Simulation summary

crystal  space group  system  theory  remark  E$_{b}$ to the dislocation (q = 0, E$_{b}$ > 0 attractive) [eV]
Si  No. 227  vacant Si site at the Shockley partial with a 90° angle between line and Burgers vector, Burgers vector 1/6⟨112⟩, line along ⟨110⟩, glide plane (111), core structure: glide set, with the single-period reconstruction, one defect per 15.4 Å of line  dielectric-dependent r2SCAN hybrid on r2SCAN geometries  the same calculation in r2SCAN missed its lab check  2.70